Computed values

According to MACE-MPA-0 (machine-learned potential), the (010) surface plane of LaN₂ (space group C2/c, No. 15) (6.1 Å film) has a surface energy of 0.93 J/m².